Calculated properties

Gd3GaO (space group Pm-3m) by DFT (r2SCAN) -> rigidity modulus 49 GPa, elastic modulus 122 GPa